{"formula": "CrCo", "sg": "Pmma", "xc": "PBEsol+DMFT", "maximum long-time d-shell magnetic moment in the paramagnetic phase [μB]": 0.320, "max. d-shell μ_inst [μB]": 2.040, "effective mass enhancement": 1.410}
{"formula": "BiIMnSe2", "sg": "C2/m, no. 12", "case": "Si at the Bi position, 16.7% Si-doped", "xc": "PBEsol+DMFT", "remark": "not the ground state", "maximum long-time d-shell magnetic moment in the paramagnetic phase [μB]": 4.841, "max. d-shell μ_inst [μB]": 4.858}
{"formula": "Mg-Ir-Ni-In compound Mg4IrNiIn2", "sg": "P-6m2, no. 187", "xc": "PBEsol+DMFT", "maximum long-time d-shell magnetic moment in the paramagnetic phase [μB]": 0.043, "max. d-shell μ_inst [μB]": 0.905}
{"formula": "TaNbGa", "sg": "Fmm2", "xc": "PBEsol+DMFT", "maximum long-time d-shell magnetic moment in the paramagnetic phase [μB]": 0.158, "max. d-shell μ_inst [μB]": 1.733, "effective mass enhancement": 1.065}